Calculated properties

Task: estimate the r2SCAN+rVV10//rev-vdW-DF2 result for CC(C)O on the (321) surface of molybdenum (remark: the same calculation in rev-vdW-DF2 missed its lab check).
Answer: formation energy relative to CH₄(g), H₂O(g) and H₂(g) 3.12 eV

Q: What does rev-vdW-DF2 give for OH adsorbed on Ir(111) precovered with 13.6 F per nm² (1.03 nm² cell) (remark: this method missed its lab check on clean surfaces)?
A: The formation energy (reference species: H₂O(g), H₂(g)) is -0.22 eV and the change in E_ads with respect to the pristine surface (positive = less strongly bound) is -0.42 eV.

Q: What does optB88-vdW//rev-vdW-DF2 give for the Ta(NH₂)I₂ adsorbate on an ε-TaN(101̄1) slab with N termination (remark: the same calculation in rev-vdW-DF2 missed its lab check; some starts fell apart, so it may be short-lived)?
A: The formation energy w.r.t. Ta(s) + HI(g) + NH₃(g) + H₂(g) is -5.66 eV.

Task: estimate the r²SCAN result for a vacancy on the hcp Ru(101̄2) surface (without reconstruction, thermodynamically most stable termination) (remark: not checked against measurements; uses lower magnetic states in which it wasn't relaxed).
Answer: E^f with respect to bulk 0.84 eV

Q: What does HSE06 (relaxed in HSE06) give for an interstitial O2 molecule in amorphous In-Ga-Zn oxide (In:Ga:Zn = 5:1:3) (at a site beside a void where it rests at charge 0 as a triplet O2 molecule, with O bonded to Zn at 2.47 Å, In at 2.64 Å, and O bonded to Zn at 2.40 Å, Fermi level at the conduction band minimum, against O2 gas) (remark: a learned potential made the glass; not checked against measurements, and a related check on crystals missed; without dispersion; one site in one model)?
A: The formation energy of the defect in the 0 charge state is 1.81 eV and the formation energy of the defect in the -2 charge state is 0.40 eV.

Q: What does r2SCAN+rVV10//rev-vdW-DF2 give for OBO on the (211) surface of rhodium (remark: the same calculation in rev-vdW-DF2 missed its lab check; the slab's lower magnetic state isn't used)?
A: The formation energy relative to H₂O(g), BH₃(g) and H₂(g) is -3.32 eV.

Task: estimate the rev-vdW-DF2 result for SiHI adsorbate on Si-terminated RhSi(011) with the MnP structure (lattice axes b < a < c) (remark: this method missed its lab check).
Answer: formation energy relative to SiH₄(g), HI(g) and H₂(g) -2.10 eV

Q: What does DD-PBE0 give for N on O's site in amorphous In-Ga oxide (In:Ga = 1:5) (at an O site originally bonded to Ga at 1.89 Å, Ga at 1.93 Å, Ga at 2.06 Å, Ga at 2.28 Å, Fermi level at the conduction band minimum, against ½N2 and ½O2) (remark: a learned potential made the glass; not checked against measurements, and a related check on crystals missed; a single hole may be bound too weakly; one site in one model)?
A: The formation energy of the defect in the 0 charge state is 5.05 eV.

Task: estimate the DD-PBE0 result for amorphous indium zinc oxide (2:1 In:Zn) with one O replaced by Cl (O site initially coordinated by four In (2.07, 2.15, 2.23, 2.52 Å), Fermi level at the CBM, chemical potentials from ½Cl₂ and ½O₂) (remark: a learned potential made the glass; not checked against measurements; one site in one model; the ion has left its site, so it's more like an interstitial near a neutral vacancy; includes a lasting rearrangement of the glass).
Answer: formation energy of the defect in the -1 charge state 2.59 eV

Task: estimate the r2SCAN+rVV10//rev-vdW-DF2 result for CH2CHC adsorbed on N/Ti-terminated TiN(100) (remark: the same calculation in rev-vdW-DF2 missed its lab check).
Answer: formation energy (reference species: CH₄(g), H₂(g)) 4.70 eV

Q: What does RPBE//rev-vdW-DF2 give for Rh(CH2CHCH2)2(CH2CHCH) adsorbed on Al/Rh-terminated RhAl(110) (remark: the same calculation in rev-vdW-DF2 missed its lab check)?
A: The E_f [reference phases: Rh(s), CH₄(g), H₂(g)] is 11.80 eV.

Task: estimate the HSE06 result for the self-trapped-hole peroxide state (q = +2) in low-density amorphous InGaZnO₄ (ρ = 5.53 g/cm³) (no more than a few Å from an O site at the VB top that originally had one Ga–O bond of 1.83 Å and Zn–O bonds of 1.90 and 1.91 Å, Fermi level at E_c, defect-free film taken as zero) (remark: a learned potential made the glass; not checked against measurements, and a related check on crystals missed; one site in one model).
Answer: formation energy of the defect in the +2 charge state 4.08 eV

Task: estimate the r²SCAN result for fluorine interstitial defect in amorphous In-Ga-Zn oxide of metal composition In:Ga:Zn = 10:1:1 (site where it relaxes to a fluoride ion in the -1 charge state, d(F–Zn) = 2.10 Å, d(F–In) = 2.17, 2.35 Å, E_F = E_C, μ_F = ½E(F₂)) (remark: a learned potential made the glass; not checked against measurements; one site in one model).
Answer: formation energy of the defect in the -1 charge state -2.93 eV

Q: What does r2SCAN+rVV10//rev-vdW-DF2 give for CH₃CO on the (111) surface of nickel (remark: the same calculation in rev-vdW-DF2 missed its lab check)?
A: The formation energy relative to CH₄(g), H₂O(g) and H₂(g) is 1.95 eV.

Task: estimate the r2SCAN+rVV10//rev-vdW-DF2 result for SiCH₃ adsorbed on the Si-terminated CoSi₂(111) surface (remark: the same calculation in rev-vdW-DF2 missed its lab check).
Answer: formation energy relative to CH₄(g), SiH₄(g) and H₂(g) -0.83 eV

Q: What does rev-vdW-DF2 give for CH₃C(CH)OH on Al/Co-terminated CoAl(110) (remark: this method missed its lab check)?
A: The formation energy relative to CH₄(g), H₂O(g) and H₂(g) is 2.17 eV.

Task: estimate the RPBE result for a copper vacancy on the (111) face of fcc copper (larger periodic cell containing 150 sites, ideal bulk-truncated surface) (remark: not checked against measurements).
Answer: E^f with respect to bulk 0.74 eV

Q: What does RPBE//rev-vdW-DF2 give for Ni(CO) adsorbed on Ni/Si-terminated NiSi(010) (axes b < a < c) (remark: the same calculation in rev-vdW-DF2 missed its lab check)?
A: The formation energy w.r.t. Ni(s) + CH₄(g) + H₂O(g) + H₂(g) is 0.90 eV.

Task: estimate the r²SCAN result for nitrogen substituting for oxygen in amorphous indium gallium zinc oxide (In:Ga:Zn = 3:2:1) (relative to half a molecule each of N₂ and O₂, electron chemical potential at the CBM, O site originally bonded to In at 2.08, 2.13 and 2.27 Å) (remark: a learned potential made the glass; not checked against measurements, and a related check on crystals missed; a single hole may be bound too weakly; one site in one model).
Answer: formation energy of the defect in the 0 charge state 4.54 eV

Task: estimate the HSE06 result for the molecular N₂ interstitial defect in a-Ga₂O₃ (site-averaged next to voids, Fermi level at E_c, reference state: gaseous N₂) (remark: a learned potential made the glass; not checked against measurements; without dispersion).
Answer: formation energy of the defect in the 0 charge state 1.13 eV

Q: What does rev-vdW-DF2 give for Ta(CH₃CH(CH₂)CH₃)I4 on Al-terminated Al₃Ta(110) (remark: this method missed its lab check; some starts fell apart, so it may be short-lived)?
A: The formation energy w.r.t. Ta(s) + CH₄(g) + HI(g) + H₂(g) is -2.46 eV.

Q: What does HISS give for a self-trapped-hole peroxide center with net charge +2 in amorphous Ga-Zn mixed oxide ([Ga]:[Zn] = 2:1) (no more than a few Å from an O site at the VB top that originally had one Ga–O bond of 1.82 Å and Zn–O bonds of 1.90 and 1.94 Å, Fermi level at E_c, defect-free film taken as zero) (remark: a learned potential made the glass; not checked against measurements, and a related check on crystals missed; one site in one model)?
A: The formation energy of the defect in the +2 charge state is 5.39 eV.

Q: What does rev-vdW-DF2 give for MoO(OH)Cl₂ adsorbed on the Mo/N-terminated (001) surface of β-Mo₂N (remark: this method missed its lab check)?
A: The formation energy w.r.t. Mo(s) + HCl(g) + H₂O(g) + H₂(g) is -5.81 eV.

Task: estimate the HISS result for fluorine substituting for oxygen in amorphous indium gallium zinc oxide (In:Ga:Zn = 2:3:1) (on O site, pre-defect bond distances to Ga/In/In = 1.87/2.12/2.14 Å, E_C − E_F = 0, w.r.t. ½F₂ and ½O₂) (remark: a learned potential made the glass; not checked against measurements; one site in one model; includes a lasting rearrangement of the glass).
Answer: formation energy of the defect in the -1 charge state -0.78 eV

Q: What does RPBE//rev-vdW-DF2 give for CH₃N(C)CH(O)CHN(C)CH₃ on the (0001) surface of cobalt (remark: the same calculation in rev-vdW-DF2 missed its lab check)?
A: The formation energy w.r.t. CH₄(g) + NH₃(g) + H₂O(g) + H₂(g) is 10.91 eV.

Task: estimate the rev-vdW-DF2 result for Ti(CH₃NCH₂)(ads) on Si-terminated TiSi₂(111), C54 phase (remark: this method missed its lab check).
Answer: formation energy w.r.t. Ti(s) + CH₄(g) + NH₃(g) + H₂(g) 1.01 eV

Q: What does optB88-vdW//rev-vdW-DF2 give for CH3CHC adsorbed on Si-terminated tetragonal MoSi2(112) (remark: the same calculation in rev-vdW-DF2 missed its lab check; the surface itself rearranges)?
A: The formation energy (reference species: CH₄(g), H₂(g)) is 2.52 eV.

Task: estimate the r²SCAN result for near-interface oxygen vacancy in a-HfO₂/a-InGa₃Zn₂O₈ (distance to interface 2 = 0.7 Å, in a-InGa₃Zn₂O₈, neighbors 1 × Ga, 1 × Hf, 1 × Zn, E_F − E_VBM(a-InGa₃Zn₂O₈) = 0, μ from the O₂ molecule) (remark: one site in one model; not checked against measurements).
Answer: formation energy, charge state +1 3.07 eV and formation energy, charge state 0 4.84 eV

Q: What does HISS give for oxygen interstitial defect in amorphous In-Ga-Zn oxide of metal composition In:Ga:Zn = 1:1:2 (at a site where it rests at charge 0 as a peroxide ion, with O bonded to Zn at 1.98 Å, In at 2.30 Å, In at 2.33 Å, and O bonded to Zn at 2.05 Å, Zn at 2.30 Å, Fermi level at the conduction band minimum, against ½O2) (remark: a learned potential made the glass; not checked against measurements, and a related check on crystals missed; a single hole may be bound too weakly; one site in one model)?
A: The formation energy of the defect in the -1 charge state is -0.34 eV.

Q: What does HISS give for Cl_i in a-In-Ga-O (In:Ga = 1:2) (at a site where it rests at charge -1 as a chloride ion, with Cl bonded to Ga at 2.46 Å, Ga at 2.47 Å, In at 2.88 Å, Fermi level at the conduction band minimum, against ½Cl2) (remark: a learned potential made the glass; not checked against measurements; one site in one model; includes a lasting rearrangement of the glass)?
A: The formation energy of the defect in the -1 charge state is -1.24 eV.

Task: estimate the r2SCAN+rVV10//rev-vdW-DF2 result for Ir(PF₃) on Al/Ir-terminated IrAl(110) (remark: the same calculation in rev-vdW-DF2 missed its lab check).
Answer: formation energy w.r.t. Ir(s) + HF(g) + PH₃(g) + H₂(g) -2.01 eV

Q: What does DD-PBE0 give for nitrogen substituting for oxygen in amorphous indium gallium zinc oxide (In:Ga:Zn = 1:4:1) (relative to half a molecule each of N₂ and O₂, electron chemical potential at the CBM, O site originally bonded to Ga at 1.81, 1.93 and 1.94 Å) (remark: a learned potential made the glass; not checked against measurements, and a related check on crystals missed; a single hole may be bound too weakly; one site in one model)?
A: The formation energy of the defect in the 0 charge state is 4.69 eV.